Calculated properties

Within HSE06, AlAu$_2$Pd$_3$ in #65 is found to have a calculated energy band gap of 0.00 eV.